Computed values

DFT-r2SCAN predicts that Hf24 N23 (space group P31m) (wavelength: 633, thickness: 10) has a color coordinate b* of 10, a metric chroma (C*) of 10, a solar absorptance αs (flat surface) of 29 %, a luminous transmittance in daylight (10 nm film) of 38 %, a width of the hyperbolic energy window of 0.00 eV and a polarization contrast in reflectance at 633 nm of 12 points.
DFT-r2SCAN predicts that Ge2 Pt1 (space group Fm-3m) (wavelength: 830, thickness: 10) has a color coordinate b* of -4, a metric chroma (C*) of 4, a solar absorptance αs (flat surface) of 39 %, a luminous transmittance in daylight (10 nm film) of 20 %, a width of the hyperbolic energy window of 0.00 eV and a polarization contrast in reflectance at 830 nm of 0 points.
DFT-PBEsol predicts that B2 VTc (wavelength: 633, thickness: 10) has a color coordinate b* of 1, a metric chroma (C*) of 2, a solar absorptance αs (flat surface) of 34 %, a luminous transmittance in daylight (10 nm film) of 10 %, a width of the hyperbolic energy window of 0.00 eV and a polarization contrast in reflectance at 633 nm of 0 points.
r2SCAN+D4 predicts that S1 Te2 Zr1 (space group P2_1/m) has a color coordinate b* of 4, a smallest eigenvalue of the plasma frequency tensor of 0.60 eV, an ωp,mid/ωp,max (principal values) of 0.75, a solar absorptance αs (flat surface) of 62 %, a −ε1/ε2 at 633 nm of 0.00 and a reflectivity at 633 nm of 42 %.
DFT-r2SCAN gives Pt3 Te26 (space group C2/m) (wavelength: 633, thickness: 10) a color coordinate b* of -1, a metric chroma (C*) of 1, a solar absorptance αs (flat surface) of 42 %, a luminous transmittance in daylight (10 nm film) of 22 %, a width of the hyperbolic energy window of 0.00 eV and a polarization contrast in reflectance at 633 nm of 36 points.
DFT-r2SCAN gives Cr1 Li2 N12 Ti9 (space group Cmmm) (wavelength: 633, thickness: 10) a color coordinate b* of -7, a metric chroma (C*) of 7, a solar absorptance αs (flat surface) of 54 %, a luminous transmittance in daylight (10 nm film) of 54 %, a width of the hyperbolic energy window of 0.00 eV and a polarization contrast in reflectance at 633 nm of 7 points.
DFT-PBEsol gives hexagonal WC (space group P-6m2) (wavelength: 633, thickness: 10) a color coordinate b* of -5, a metric chroma (C*) of 5, a solar absorptance αs (flat surface) of 55 %, a luminous transmittance in daylight (10 nm film) of 25 %, a width of the hyperbolic energy window of 0.00 eV and a polarization contrast in reflectance at 633 nm of 5 points.
DFT-r2SCAN gives Ge1 Mn1 Pt1 (space group Pnma) (wavelength: 633, thickness: 10) a color coordinate b* of 1, a metric chroma (C*) of 1, a solar absorptance αs (flat surface) of 43 % and a luminous transmittance in daylight (10 nm film) of 20 %.
DFT-PBEsol gives Al1 K6 O3 (space group P-1) (wavelength: 633, thickness: 10) a color coordinate b* of 74, a metric chroma (C*) of 78, a solar absorptance αs (flat surface) of 46 %, a luminous transmittance in daylight (10 nm film) of 95 %, a width of the hyperbolic energy window of 0.00 eV and a polarization contrast in reflectance at 633 nm of 30 points.
DFT-PBEsol predicts that In22 O32 Sn1 Zn1 (space group P-42m) (wavelength: 555, thickness: 200) has a color coordinate b* of -5, a metric chroma (C*) of 6, a solar absorptance αs (flat surface) of 74 %, a luminous transmittance in daylight (200 nm film) of 14 %, a width of the hyperbolic energy window of 0.00 eV and a polarization contrast in reflectance at 555 nm of 0 points.
DFT-PBEsol predicts that Ba2Pd (space group P42/mnm) (wavelength: 633, thickness: 10) has a color coordinate b* of 14, a metric chroma (C*) of 16, a solar absorptance αs (flat surface) of 49 %, a luminous transmittance in daylight (10 nm film) of 52 %, a width of the hyperbolic energy window of 0.00 eV and a polarization contrast in reflectance at 633 nm of 9 points.
DFT-r2SCAN predicts that Co5 Ga8 (space group P4/mmm) (wavelength: 555, thickness: 10) has a color coordinate b* of 0.0, a metric chroma (C*) of 4, a solar absorptance αs (flat surface) of 48 %, a luminous transmittance in daylight (10 nm film) of 39 %, a width of the hyperbolic energy window of 0.00 eV and a polarization contrast in reflectance at 555 nm of 2 points.
r2SCAN+D4 gives Au1 Sb1 Te4 (space group P-3m1) (wavelength: 633, thickness: 10) a color coordinate b* of 4, a metric chroma (C*) of 5, a solar absorptance αs (flat surface) of 23 %, a luminous transmittance in daylight (10 nm film) of 25 %, a width of the hyperbolic energy window of 0.00 eV and a polarization contrast in reflectance at 633 nm of 9 points.
r2SCAN+rVV10 predicts that La7 Te8 (space group Fm-3m) (wavelength: 633, thickness: 10) has a color coordinate b* of -14, a metric chroma (C*) of 15, a solar absorptance αs (flat surface) of 63 %, a luminous transmittance in daylight (10 nm film) of 76 %, a width of the hyperbolic energy window of 0.00 eV and a polarization contrast in reflectance at 633 nm of 0 points.
DFT-r2SCAN gives C3 Hf4 (space group C2/m) (wavelength: 3000, thickness: 10) a color coordinate b* of 2, a metric chroma (C*) of 2, a solar absorptance αs (flat surface) of 53 %, a luminous transmittance in daylight (10 nm film) of 34 %, a width of the hyperbolic energy window of 0.00 eV and a polarization contrast in reflectance at 3000 nm of 22 points.
DFT-PBEsol gives LiPd2Al4 (space group R-3m) (wavelength: 800, thickness: 10) a color coordinate b* of -6, a metric chroma (C*) of 30, a solar absorptance αs (flat surface) of 28 %, a luminous transmittance in daylight (10 nm film) of 58 %, a width of the hyperbolic energy window of 0.00 eV and a polarization contrast in reflectance at 800 nm of 2 points.